* Sc3ZrTiN5 (space group I4mm), (001) surface: PBEsol E_surf 1.38 J/m²
* Be₂GeSiN₄(001) surface (space group #121): r2SCAN E_surf 2.69 J/m²
* CaNd₂Ga₂O₇(100) surface (space group #36): r2SCAN E_surf 1.13 J/m²
* Sr₇Cd₄As₄Te₅(0001) surface (space group #166): r2SCAN+rVV10 E_surf 0.66 J/m²
* OsTeS(221) surface (space group #198): r2SCAN (remark: may be polar) E_surf 1.32 J/m²
* AgV₂F₇(110) surface (space group #2): r2SCAN (remark: may be polar) E_surf 0.57 J/m²
* TlScZr₂Se₆(0001) surface (space group #162): r2SCAN (remark: may be polar) E_surf 0.19 J/m²
* Ni₄OsPt₁₀Zn(102) surface (space group #123): r2SCAN E_surf 2.04 J/m²
* TlIn₂F₇(011) surface (space group #44): r2SCAN+rVV10 E_surf 0.48 J/m²
* Cu2CdGeTeS3 (space group Cm), (010) surface: r2SCAN E_surf 0.47 J/m²
* WRe₇(110) surface (space group #225): r2SCAN E_surf 3.28 J/m²
* BeZnSn2As4 (space group I-4), (102) surface: r2SCAN E_surf 0.78 J/m²
* NaSrSb(213̄1) surface (space group #189): r2SCAN (remark: may be polar) E_surf 0.65 J/m²
* 3R-NbS₂(0001) surface: r2SCAN+D4 E_surf 0.15 J/m²
* Th₃PaC₄(111) surface (space group #123): r2SCAN+rVV10 E_surf 1.35 J/m²
* L12 NbRu₃(111) surface (space group #221): r2SCAN E_surf 2.41 J/m²
* TlCu3Al4O12 (space group Im-3), (310) surface: r2SCAN (remark: may be polar) E_surf 1.65 J/m²
* Gd₇TaV₇O₂₉(BO₃) (space group #8), (201̄)-oriented surface: r2SCAN (remark: may be polar) E_surf 0.66 J/m²
* PtInSn (space group F-43m), (331) surface: r2SCAN E_surf 0.89 J/m²
* BaTcO₃(100) surface (space group #221): r2SCAN E_surf 1.29 J/m²
* Al₃F₁₁(111) surface (space group #14): r2SCAN (remark: may be polar) E_surf 0.94 J/m²
* Zn2Ga2S5 (space group P1), (101) surface: r2SCAN (remark: may be polar) E_surf 0.61 J/m²
* SrY₂Al₈C₈(001) surface (space group #10): r2SCAN E_surf 0.62 J/m²
* GaV3O9 (space group C2/c), (111) surface: r2SCAN (remark: may be polar) E_surf 0.67 J/m²